Computed values

Ag2ZnP2O7 in P42/mnm, (001) surface, ending in half a plane of Ag over 7 O; r²SCAN; tensile surface stress averaged over directions -0.1 N/m
BaSr2GaO4F in I4/mcm, #140, (112) surface plane, outermost layer half a layer of Ba2Sr2O2, subsurface 2 O; r²SCAN; tensile surface stress averaged over directions 0.1 N/m